Simulation summary

Compound; Case; Functional; Remark; Result
a 6-atom Ru cluster on bare TiN(111), ending in Ti; lowest flat-lying form; PBEsol; the slab's magnetism may be an artefact; "shortest Ru-Ru distance within the cluster 2.61 Å; shortest distance to a surface Ti atom 2.39 Å; net Bader charge on the cluster -4.52 e; net Hirshfeld spin moment on the cluster 0.0 μB; adhesion energy against the free cluster frozen in this shape (positive if bound) 26.43 eV"
adsorbed ruthenium cluster of 6 atoms on clean MgO(100); lowest in energy among the flat-lying isomers; r²SCAN+rVV10; the flat form isn't level; "shortest Ru-Ru distance within the cluster 2.23 Å; shortest distance to a surface O atom 2.07 Å; net Bader charge on the cluster -0.67 e; net Hirshfeld spin moment on the cluster 1.6 μB; adhesion energy against the free cluster frozen in this shape (positive if bound) 5.20 eV"
Ru_5 cluster adsorbed on Ag(111); lowest in energy among the flat-lying isomers; r²SCAN+rVV10; the program warned about an electronic state; "shortest Ru-Ru distance within the cluster 2.34 Å; shortest distance to a surface Ag atom 2.68 Å; net Bader charge on the cluster 0.15 e; net Hirshfeld spin moment on the cluster 1.1 μB; adhesion energy against the free cluster frozen in this shape (positive if bound) 8.24 eV"
a 2-atom Ru cluster on bare monoclinic HfO2(-111); lowest flat-lying form; r²SCAN+rVV10; -; "shortest Ru-Ru distance within the cluster 2.37 Å; shortest distance to a surface O atom 2.01 Å; net Bader charge on the cluster 0.19 e; net Hirshfeld spin moment on the cluster 2.0 μB; adhesion energy against the free cluster frozen in this shape (positive if bound) 4.13 eV"